Calculated properties

Within DFT-r2SCAN, monoclinic Ga<sub>4</sub>NP<sub>2</sub>As (Pm) is found to have a calculated E<sub>gap</sub> (HOMO-LUMO) of 0.000 eV. Within SevenNet-l3i5+D3(BJ) (machine-learned potential), a neutral O-site vacancy (next to 2 Hf and 1 Nb) in orthorhombic TiHf<sub>2</sub>NbO<sub>8</sub> (Cmmm) (24-atom supercell, referenced to the pure elements) is found to have an energy of formation of 6.42 eV. The (001) surface of WPt8 (I4/mmm) (7.8 Å film) was studied in DFT-r2SCAN, where its ⟨d<sub>NN</sub>⟩ equals 2.646 Å, its separation of the film's two opposite outermost atomic planes equals 5.865 Å and its smallest interatomic separation equals 2.617 Å. A neutral N interstitial in Nb2SSe3 (P-6m2) (36-atom cell, from the pure elements) was studied in DFT-r2SCAN (remark: doubtful: it includes the strain energy of another functional's geometry), where its energy of formation equals 1.04 eV. Within HSE06+D3(BJ), orthorhombic NbWSe<sub>4</sub> (Pmma) is found to have a N(E) within ~0.4 eV of E<sub>F</sub> of 0.331 states/eV per atom. A (11-20)-oriented surface of rhombohedral Ba<sub>2</sub>Pt<sub>6</sub>AlP (R-3m) (thickness t = 9.8 Å) was studied in DFT-PBEsol, where its N(E) within ~0.2 eV of E<sub>F</sub> equals 0.572 states/eV per atom. Within DFT-HSE06, tetragonal AgIn<sub>8</sub> (I4/mmm) (remark: doubtful: it includes the strain energy of another functional's geometry) is found to have a heat of formation of 0.01 eV atom⁻¹. A (0 0 1)-oriented surface of monoclinic Ba<sub>2</sub>NbN<sub>3</sub> (C2/c) (thickness t = 19.7 Å) was studied in r2SCAN+D3(BJ), where its calculated minimum direct band gap equals 2.226 eV. Within EV93, orthorhombic BiGaO<sub>3</sub> (Pmc2<sub>1</sub>) is found to have a calculated minimum direct band gap of 3.145 eV. Within DFT (LDA), Ga3Al2N2Sb3 (Cm) (remark: doubtful: it includes the strain energy of another functional's geometry) is found to have a heat of formation of -0.26 eV atom⁻¹. The (110) surface of Mg2NiCu (Fm-3m) (6.5 Å film) was studied in DFT-r2SCAN, where its surface energy equals 1.24 J/m². A (1 1 0)-oriented surface of tetragonal Zr<sub>4</sub>AuIn<sub>3</sub> (P4/mmm) (thickness t = 11.0 Å) was studied in r2SCAN+D3(BJ), where its surface energy equals 1.67 J/m². A (1 0 0)-oriented surface of tetragonal CaAl<sub>4</sub> (I4/mmm) (thickness t = 10.7 Å) was studied in DFT-r2SCAN, where its surface energy equals 0.86 J/m². Within DFT-r2SCAN, the (110) surface of In3Te (P4/mmm) (5.6 Å film) is found to have a calculated E<sub>gap</sub> of 0.00 eV. A (0 1 0)-oriented surface of orthorhombic Lu<sub>2</sub>ZrO<sub>5</sub> (Cmcm) (thickness t = 10.9 Å) was studied in DFT-HSE06, where its calculated E<sub>gap</sub> equals 4.36 eV. A neutral Pt-site vacancy in rhombohedral HfPtGa<sub>6</sub> (R-3m) (32-atom supercell, referenced to the pure elements) was studied in r2SCAN-L (remark: doubtful: it includes the strain energy of another functional's geometry), where its energy of formation equals 1.80 eV. Within DFT-r2SCAN, the (11-20) surface of InGa4AsSb4 (R3m) (8.6 Å film) is found to have a conduction band minimum below the vacuum level of 3.94 eV. Within PET-OMAD-S (machine-learned potential), a neutral Mo-site vacancy (next to 1 Mo and 11 Pd) in orthorhombic Mo<sub>3</sub>Pd<sub>13</sub> (Amm2) (32-atom supercell, Mo-rich conditions) is found to have an energy of formation of 1.54 eV. Within DFT-HSE06, the (110) surface of Fe5Pt3PdNi (P4mm) (3.8 Å film) (remark: doubtful: it includes the strain energy of another functional's geometry) is found to have a surface energy of 1.95 J/m². orthorhombic WAlO<sub>4</sub> (Pmmm) was studied in DFT-PBEsol, where its calculated E<sub>gap</sub> equals 0.00 eV. A (1 0 0)-oriented surface of tetragonal K<sub>4</sub>AgCl<sub>5</sub> (I4) (thickness t = 14.3 Å) was studied in sX-LDA, where its valence band maximum below the vacuum level equals 6.62 eV. Within DFT-r2SCAN, Hf incorporated on the Nb sublattice (8-fold site) in hexagonal pentaniobium trisilicide (P6<sub>3</sub>/mcm) (doped with 10% hafnium) is found to have a N(E) within ~0.4 eV of E<sub>F</sub> of 0.698 states/eV per atom. A (0 1 0)-oriented surface of monoclinic TiNiAl<sub>6</sub> (C2/m) (thickness t = 5.9 Å) was studied in DFT-PBEsol, where its WF equals 4.38 eV. Within DFT-HSE06, a neutral O interstitial defect in orthorhombic YAuSi (Pnma) (24 atoms per supercell) is found to have a N(E) within ~0.4 eV of E<sub>F</sub> of 0.236 states/eV per atom. A neutral vanadium-site vacancy (site 2 of 3) in orthorhombic V<sub>3</sub>Rh<sub>5</sub> (Amm2) (32 atoms per supercell) was studied in r2SCAN+D3(BJ)-ATM (remark: doubtful: the cells may be in different spin or electronic states, so their differences needn't come from the stated change), where its N(E) within ~0.4 eV of E<sub>F</sub> equals 0.816 states/eV per atom and its total spin moment per cell equals 10.19 μB. Within DFT-PBEsol, Mg incorporated on the Li sublattice in layered LiRhO<sub>2</sub> (1/13 substitution) is found to have a substitution energy of 0.34 eV. Within DFT-r2SCAN, Ge incorporated on the In sublattice (site 2 of 2) in trigonal In<sub>2</sub>GaAl<sub>3</sub>As<sub>6</sub> (P3m1) (1/8 substitution) is found to have a substitution energy of 1.35 eV. Within DFT-r2SCAN, monoclinic Hg<sub>2</sub>Zn<sub>8</sub>S<sub>2</sub>Te<sub>3</sub>Se<sub>5</sub> (C2) is found to have a mean interatomic distance between selenium and its 4 nearest neighbouring atoms of 2.526 Å and a mean interatomic distance between tellurium and its 4 nearest neighbouring atoms of 2.642 Å. Sc4SbP2S (Cmmm) was studied in DFT-HSE06, where its heat of formation equals -1.61 eV atom⁻¹. Cs2AgPbCl6 (I4/mmm) was studied in DFT-PBEsol, where its N(E) within ~0.4 eV of E<sub>F</sub> equals 0.154 states/eV per atom. Within r2SCAN+SOC, P incorporated on the Si sublattice in trigonal Zr<sub>2</sub>TaSiC<sub>4</sub> (P3m1) (1/4 substitution) is found to have a substitution energy of 1.51 eV. Within DFT-PBEsol, a (100) film of CaCo<sub>2</sub>Si<sub>2</sub> (approximately 10 Å thick) is found to have a WF of 4.17 eV.